Calculated properties

| Crystal | Space group | Case | Method | Remark | Result | lab value |
|---|---|---|---|---|---|---|
| nitrogen | Immm | at 1.5 gigapascals | HSE06+D3 | - | density 1.334 g/cm^3; mean nearest-neighbor separation 1.101 Å; d_min(N–first shell) 1.101 Å; maximum first-shell bond length around nitrogen 1.101 Å | N2 (face-centred cubic, Pa-3) at ambient pressure: density = 1.026 g/cm³ (single crystal) |
| zirconium molybdenum ruthenium silicide (Zr3MoRu2Si3) | Amm2 | - | PET-MAD-S 1.6 (machine-learned potential) | - | volume 16.1 Å3/atom | - |
| sodium lead fluoride (NaPb2F5) | I4/mmm | - | r2SCAN+rVV10 | - | m_e* 0.64 m0 | - |
| magnesium copper titanium telluride (MgCu2TiTe4) | Amm2 | - | N12 | doubtful: it includes the strain energy of another functional's geometry | total energy with respect to the I-42m-ordered phase 47.59 meV/atom | - |